DFT results

According to optPBE-vdW, a (100) slab of Sr2NiO3Cl (about 8 Å thick, with Co for the outermost Ni) has a magnetization M of 0.2 μB per atom.

At the GGA-PBEsol level, the Ta5Mn4Fe (110) surface (#123) (6.4 Å film) shows a magnetization M of 0.3 μB per atom.

At the PBEsol+SOC level, the CeNi2P2 (100) surface (#139) (3.9 Å film) shows a magnetization M of 0.2 μB per atom.

At the optB88-vdW level, a (111) slab of VPd3 (about 11 Å thick, with Zn for the outermost Pd) shows a magnetization M of 0.6 μB per atom.

According to HISS, the Mn2Fe5Al (100) surface (#139) (9.7 Å film) has a magnetization M of 2.7 μB per atom.

At the DFT-LDA level, VCu3O6 (#36) shows a magnetization M of 0.0 μB per atom.

According to HSE, monoclinic CoGeO3 has a magnetization M of 0.6 μB per atom.

According to r²SCAN, a (100) film of Rh6CoPt2 (about 11 Å thick (on the ordered crystal's own axes), with Ru for the outermost Rh) has a magnetization M of 0.7 μB per atom.